Simulation summary

zinc-blende SiGe [F-43m] by DFT-LDA => average volume per atom 20.6 Å³/atom